First-principles data

According to HSE06 on r2SCAN geometries, an In atom (neighbours O at 2.12, 2.13, 2.15, 2.19, 2.29 and 2.37 Å; nearest metal Ga at 3.08 Å; 3.29 Å from the defect) at interstitial H (charge 0; as H on metal; nearest metals Zn at 1.7 Å, Zn at 2.0 Å, Ga at 2.7 Å, Zn at 2.9 Å and In at 3.2 Å) in a-InGaZnO₄ (remark: a learned potential made the glass; this form is never the stable one in HSE06) has a s-orbital spin population in the atom's PAW sphere of -0.001 electrons, a spin-up minus spin-down p occupancy of the atom's PAW sphere of -0.001 electrons and a l = 2 spin population in the atom's PAW augmentation sphere of 0.000 electrons.